* tetragonal Fe9Co2Ni [P4/mmm, #123]: PBEsol average volume per atom 11.0 Å³/atom
* monoclinic BiTaSe4 [C2/m, #12]: r2SCAN+D3(BJ) average volume per atom 26.5 Å³/atom
* tetragonal Sc4CoCu3 [P4/mmm, #123], -2.4% biaxial strain in the (001) plane: PBEsol average volume per atom 15.8 Å³/atom
* tetragonal BaLa2Nb2O9 [I4/mmm, #139], -0.5% uniaxial strain along [100]: r²SCAN average volume per atom 14.2 Å³/atom